First-principles data

The reaction C2H2(g) → C2H2* (addition to dangling bonds; one C atom bonds to each site) at two top atoms that surface each other across a trough (bare Si and bare Si) on otherwise H-covered Si(110) (1.25 nm² cell) was studied in r2SCAN+rVV10 (remark: this method missed its lab check on barriers), where its barrier height referenced to the adsorbed state equals 0.06 eV, its TS energy vs. separated reactants equals -0.09 eV, its barrier for the reverse reaction equals 2.91 eV and its E_a,overall (largest energy increase from any state to a later one) equals 0.06 eV. Within ωB97M-V//r2SCAN+rVV10, the reaction O-H* + SiMe3(NC4H8) → O-SiMe2(NC4H8)* + CH4 (first ligand exchange) on OH-covered a-SiO2 with 4.1 OH nm⁻² (1.45 nm² surface cell) (remark: r2SCAN+rVV10 missed its lab check on barriers; a barrierless path may exist; one patch of a glass that a learned potential made; the reference surface relaxed to a lower form) is found to have a barrier height referenced to the adsorbed state of 1.68 eV, a TS energy vs. separated reactants of 0.58 eV and a reverse activation energy from the adsorbed products of 2.53 eV.